Within optB86b-vdW, an antiparallel bilayer of CdCl2 sliding from AbC AcB to AbC BaC stacking (sites lettered from the bottom, anions in capitals) (remark: not checked against measurements) is found to have an energy of a shear domain wall (Frenkel-Kontorova model) of 0.394 eV/nm, an energy of a tensile domain wall (Frenkel-Kontorova model) of 0.679 eV/nm and a width of a tensile domain wall (Frenkel-Kontorova model) of 4.62 nm.
Within r²SCAN+rVV10, a bilayer of PtSSe (Se-Pt-S from the bottom) on PtSSe (S-Pt-Se from the bottom) sliding from AbC AcB to AbC BaC stacking (stacking listed bottom to top, anions in uppercase) (remark: not checked against measurements) is found to have an energy of a shear domain wall (Frenkel-Kontorova model) of 0.836 eV/nm, an energy of a tensile domain wall (Frenkel-Kontorova model) of 1.385 eV/nm and a width of a tensile domain wall (Frenkel-Kontorova model) of 5.70 nm.
the bilayer of WSSe (Se-W-S from the bottom) over WSSe (S-W-Se from the bottom) along the sliding path from AbA BcB to AbA CaC (at 1 GPa vertical pressure, sites listed from the bottom up, capitals for anions) was studied in optB86b-vdW (remark: not checked against measurements; sensitive to the choice of valence shells), where its energy of a shear domain wall (Frenkel-Kontorova model) equals 1.089 eV/nm, its energy of a tensile domain wall (Frenkel-Kontorova model) equals 1.714 eV/nm and its width of a tensile domain wall (Frenkel-Kontorova model) equals 5.85 nm.
antiparallel CdI2-type PbBr2 bilayer, sliding path from AbC AcB stacking to AbC BaC stacking (stacking listed bottom to top, anions in uppercase) was studied in DFT (LDA) (remark: not checked against measurements), where its energy of a shear domain wall (Frenkel-Kontorova model) equals 0.376 eV/nm, its energy of a tensile domain wall (Frenkel-Kontorova model) equals 0.623 eV/nm and its width of a tensile domain wall (Frenkel-Kontorova model) equals 3.30 nm.
Within rev-vdW-DF2, the bilayer of MoSSe (S-Mo-Se from the bottom) over MoSSe (Se-Mo-S from the bottom) along the sliding path from AbA BcB to AbA CaC (at 1 GPa vertical pressure, sites listed from the bottom up, capitals for anions) (remark: not checked against measurements; sensitive to the choice of valence shells) is found to have an energy of a shear domain wall (Frenkel-Kontorova model) of 1.125 eV/nm, an energy of a tensile domain wall (Frenkel-Kontorova model) of 1.806 eV/nm and a width of a tensile domain wall (Frenkel-Kontorova model) of 5.06 nm.
a parallel bilayer of GaSe-type AlSe sliding from AbbA BccB to AbbA CaaC stacking (sites lettered from the bottom, anions in capitals) was studied in r²SCAN+rVV10 (remark: not checked against measurements), where its energy of a shear domain wall (Frenkel-Kontorova model) equals 0.638 eV/nm, its energy of a tensile domain wall (Frenkel-Kontorova model) equals 1.042 eV/nm and its width of a tensile domain wall (Frenkel-Kontorova model) equals 7.73 nm.
Within optB86b-vdW, a parallel GaSe homobilayer undergoing a sliding-induced stacking transition from AbbA BccB to AbbA CaaC (at 8 GPa vertical pressure, sites listed from the bottom up, capitals for anions) (remark: not checked against measurements; sensitive to the choice of valence shells) is found to have an energy of a shear domain wall (Frenkel-Kontorova model) of 1.554 eV/nm, an energy of a tensile domain wall (Frenkel-Kontorova model) of 2.500 eV/nm and a width of a tensile domain wall (Frenkel-Kontorova model) of 2.82 nm.